First-principles data

We ran LDA on monoclinic Al₃As₂Sb (Cm, no. 8) and found that its V/N is 24.6 A^3/atom.
We ran PBE on trigonal Y₃Sc₂AlN₆ (P3m1, no. 156) (P3m1 ordering, 14% unlike pairs) and found that its V/N is 12.6 A^3/atom.